DFT results

Compound, Space group, System, Theory, Remark, Result
MgO, Fm-3m, "vacancy of Mg, charge +1, spin 3/2, about C2v symmetry, nucleus: O with 5 Mg at 2.12 to 2.23 Å, with the most spin, mean of 2 alike", r²SCAN on HSE06 geometries, "HSE06, which gave the structure, may spread the hole too far", quadrupolar coupling constant χ of oxygen-17 -11.0 MHz; ∫(ρ↑ − ρ↓) dV over the atom's Voronoi cell 0.617 electrons
beta-gallia, -, "complex formed by a C dopant on an O site and a N dopant on an O site, in its lowest form at each charge", hybrid DFT (HSE06), its two charges lie on unlike sites or axes; not checked against measurements, "transition level ε(+/-) measured from the VBM 2.70 eV; pressure derivative of the (+1/-1) level position above the valence-band maximum -1 meV/GPa; pressure coefficient of the (+1/-1) transition level relative to the conduction band, as depth below the CBM 47 meV/GPa"
alpha-quartz silicon dioxide, -, "complex formed by a P dopant on a Si site and the O vacancy, charge +1, C1 symmetry, local vibrational mode: the only one, mainly a stretch of O-P, in a phonon gap", DFT (r2SCAN), "its lab check passed, but had no case like this", ¹⁶O → ¹⁸O isotope shift of the harmonic frequency for an O atom 1.56 Å from the defect P atom -29.3 cm^-1
"model native oxide of Cu: Cu2O(100), bridging OH coverage 5.6 per nm²", -, "tricarbonyl(trimethylenemethane)ruthenium adsorbed on a full inhibitor layer of acetic acid (bound by AcOH + OH* → C2H3O2* + H2O; 5.6 per nm²), less one molecule per cell,, 1.43 nm² cell", transition-state theory on r²SCAN+rVV10, not checked against measurements; with estimated vibrations, Arrhenius activation energy for molecular desorption (250 °C) 0.59 eV; log10 of the frequency factor for molecular desorption in s⁻¹ at 250 °C 17.6; base-10 logarithm of the rate constant for desorption of the intact molecule in s⁻¹ at 150 °C 10.5; base-10 logarithm of the rate constant for desorption of the intact molecule in s⁻¹ at 250 °C 11.8; base-10 logarithm of the rate constant for desorption of the intact molecule in s⁻¹ at 350 °C 12.7
clean Si0.5Ge0.5(001)-(2×1) at the in-plane lattice constant of Si (−2.0% strain), -, "reaction Ge (adatom) + Si (top layer) → Ge (top layer) + Si (adatom) (an adatom's exchange into the top layer), 2.36 nm² cell", rev-vdW-DF2//r²SCAN+rVV10, not checked against measurements; one random arrangement of the alloy, ΔE_rxn 0.32 eV
Mo(321) with adsorbed MoCl4, -, -, detailed balance with unit sticking on RPBE//rev-vdW-DF2, "the same calculation in rev-vdW-DF2 missed its lab check on binding energies; some starts fell apart, so it may be short-lived", "desorption rate constant at 200 °C, log10(k/s⁻¹) -22.4; desorption rate constant at 300 °C, log10(k/s⁻¹) -15.4; desorption rate constant at 400 °C, log10(k/s⁻¹) -10.5"
adatom of copper on the C2/m-phase CuAl(100) surface terminated by both Al and Cu atoms, -, "ideal cut, lowest-energy termination, cell with β = 125°", RPBE + transition-state theory with r²SCAN vibrations, the same calculation in r2SCAN missed its lab check on pure metals' adatoms; a lower path may exist; a lower form of the defect may exist; this ideal face wouldn't be stable in equilibrium, "log10 of the in-plane defect diffusivity perpendicular to [0-10] in cm²/s at 300 °C -8.7; log₁₀ δD (surface mass transport, cm³/s, 100 °C, across [0-10], stoichiometric) -30.3; log₁₀ δD (surface mass transport, cm³/s, 300 °C, across [0-10], stoichiometric) -22.4; log₁₀ δD (surface mass transport, cm³/s, 400 °C, across [0-10], stoichiometric) -20.2"
a free-standing (001) film of 6 cation layers cut from monoclinic (P21/c) Hf0.5Zr0.5O2, -, "Hf and Zr in alternate planes, with 1 × (3 O replaced by 2 N) on each face per 27 Å² cell", r²SCAN+rVV10, not checked against measurements, "average net cation charge from Bader analysis in cation layer 1, counted from the termination with the higher vacuum level 2.49 e; average net cation charge from Bader analysis in cation layer 2, counted from the termination with the higher vacuum level 2.52 e; average net cation charge from Bader analysis in cation layer 3, counted from the termination with the higher vacuum level 2.66 e; average net cation charge from Bader analysis in cation layer 4, counted from the termination with the higher vacuum level 2.67 e; average net cation charge from Bader analysis in cation layer 5, counted from the termination with the higher vacuum level 2.57 e; average net cation charge from Bader analysis in cation layer 6, counted from the termination with the higher vacuum level 2.47 e"
m-hafnium dioxide, -, "complex formed by an Al dopant on a Hf site and a N dopant on an O site, in its lowest form at each charge", DD-r²SCAN, the supercell may bias an open shell's anisotropy; not checked against measurements, "min eig(P_ij), elastic dipole tensor, q = +3, E_F − E_VBM = 0 (positive for expansion) -5.9 eV; intermediate principal value of the force dipole tensor (elastic dipole, positive for dilation of the crystal) in the +3 charge state, E_F at the valence band top 6.0 eV; largest principal value of the elastic dipole tensor in charge state +3 with the Fermi level at the VBM (positive for lattice expansion) 7.6 eV"
NiCl2(10-14), -, "ligand transfer Cl* + HCOOH → HCOO* + HCl, which hands HCOO to a top Ni atom (originally bonded to 5 Cl), 1.44 nm² cell", transition-state theory on ωB97M-V//r²SCAN+rVV10, r2SCAN+rVV10 missed its lab check on barriers; a lower path may exist; the products lie above the transition state, "base-10 logarithm of the forward rate per unoccupied site in s⁻¹, from the gas at 1 Torr, 150 °C -0.1; base-10 logarithm of the forward rate per unoccupied site in s⁻¹, from the gas at 1 Torr, 250 °C 0.1; base-10 logarithm of the forward rate per unoccupied site in s⁻¹, from the gas at 1 Torr, 350 °C 0.3; log10 k (k in s⁻¹) at 150 °C, starting from the adsorbed state 1.0; log10 k (k in s⁻¹) at 250 °C, starting from the adsorbed state 3.2; log10 k (k in s⁻¹) at 350 °C, starting from the adsorbed state 4.8"
surface reaction AlH_ad → Al_ad + H_ad on the Al termination of Al3Ta(110), -, -, harmonic transition-state theory on optB88-vdW//rev-vdW-DF2, the same calculation in rev-vdW-DF2 missed its lab check on barriers, "log10 k_f(200 °C) in s⁻¹ 12.8; log10 k_f(300 °C) in s⁻¹ 12.9; log10 k_f(400 °C) in s⁻¹ 12.9; log10 of the reverse rate constant in s⁻¹ at 300 °C, per site at unit coverages 12.0"
gaseous Ti(NHtBu)4, -, -, PBE0-D3(BJ), -, "molecular dipole 0.01 D; E_HOMO -6.06 eV; calculated HOMO-LUMO energy gap 5.20 eV; zero-point vibrational correction 1445.2 kJ/mol; S⦵(298 K) 767 J/(mol K); strongest infrared absorption peak, harmonic wavenumber 1250 cm^-1"
the gas-phase dissociation GeCl(NH2)2⁻ → GeCl(NH2)⁻ + NH2, -, -, ωB97M-V//ωB97X-D3(BJ), not checked against measurements, energy of dissociation at 0 K 3.37 eV
gallium(III) arsenide, F-43m, "slip by 1/2[1-10] on (111), in the shuffle set, with 10×10²⁰ free holes per cm³", DFT (r2SCAN), not checked against measurements, "unstable stacking-fault energy, relaxed only along the normal 1300 mJ/m²; normalised shear displacement at the peak of the γ-line, out-of-plane relaxation only 0.5; maximum restoring stress, relaxation along the plane normal only 10.95 GPa"
gaseous MgCl(NCO), -, -, PBE0-D3(BJ), -, "molecular dipole 1.35 D; E_HOMO -8.33 eV; calculated HOMO-LUMO energy gap 6.59 eV; zero-point vibrational correction 38.9 kJ/mol; S⦵(298 K) 312 J/(mol K); strongest infrared absorption peak, harmonic wavenumber 2364 cm^-1"
non-crystalline InGaZnO4 formed by cooling at 270 kelvin per picosecond, -, "O atom (bonded to 1 Ga and 3 Zn; to 1 Ga and 2 Zn without the defect; 2.46 Å from the defect) at interstitial H (charge -1; as H on metal; nearest metals Zn at 1.7 Å, Zn at 1.7 Å, Zn at 2.4 Å, Zn at 2.5 Å and Zn at 3.0 Å)", DFT (r2SCAN), "not checked against measurements; a learned potential made the glass; usually not the lowest form at this charge; without the cell's charged background, about 0.2 eV higher per unit of positive charge; with the core hole its sign may differ", initial-state O 1s core-level binding energy shift relative to the O average in the defect-free film -0.42 eV; initial-state oxygen 1s core-electron binding energy minus that of the same atom without the defect -0.18 eV
slab of Ge(111) whose top-layer atoms are each capped with one H, -, "etch step F2(g) → F (on the site's neighbour Ge and a further Ge) + F (on the site's own Ge), with the surface's Ge-Ge parted (the first reaction of F2 near the Ge-Ge back bond of (*Ge)3GeF), 1.25 nm² cell", r²SCAN+rVV10, not checked against measurements, energy of the product state with respect to the non-interacting reactants -4.69 eV
chlorine–argon neutral-atom pair in isolation, -, "lowest electronic state found, relative to the separate atoms", scalar-relativistic PBE0, not checked against measurements, E_int at R = 2.8 Å 0.045 eV; E_int at R = 3 Å 0.007 eV
"dissociative (e,2e) ionization of gas-phase SiCl(NH2) to NH2⁺ and neutral SiCl", -, -, r²SCAN-D4//ωB97X-D3(BJ), not checked against measurements, thermodynamic energy threshold E_thr at 0 K 15.40 eV
gas-phase dissociative ionization e⁻ + TiMe3 → TiMe2 + CH3⁺ + 2 e⁻, -, -, PBE0-D3(BJ)//ωB97X-D3(BJ), not checked against measurements, thermodynamic energy threshold E_thr at 0 K 12.66 eV
CHNH2* dissociation into NH2* and CH* on Co(0001), -, -, rev-vdW-DF2, not checked against measurements, energy of reaction with all species adsorbed separately -0.50 eV
gaseous Cu(P(CH3)3)Cp, -, 10 Pa in 100 Pa of N2, unimolecular rate theory on PBE0-D3(BJ), the same calculation in ωB97M-V missed its lab check on main-group rates, common logarithm of the upper bound to the total one-step unimolecular thermal decomposition rate in s⁻¹ at 100 °C -12.4; common logarithm of the upper bound to the total one-step unimolecular thermal decomposition rate in s⁻¹ at 200 °C -5.8; common logarithm of the upper bound to the total one-step unimolecular thermal decomposition rate in s⁻¹ at 300 °C -1.5; common logarithm of the upper bound to the total one-step unimolecular thermal decomposition rate in s⁻¹ at 400 °C 1.5; temperature at which the upper bound on the total single-step unimolecular decomposition rate constant reaches 0.01 s⁻¹ 285 °C
reaction SeOBr(g) + e⁻ → SeBr⁺(g) + O(g) + 2e⁻, -, -, r²SCAN-D4//ωB97X-D3(BJ), not checked against measurements, thermodynamic energy threshold E_thr at 0 K 13.14 eV
the gas-phase reaction Ge(OMe)2 → GeH(OMe) + HCHO, -, -, r²SCAN-D4//PBE0-D3(BJ), not checked against measurements; the saddle lies below the separated products, one-step enthalpic barrier at 298 K 167.6 kJ/mol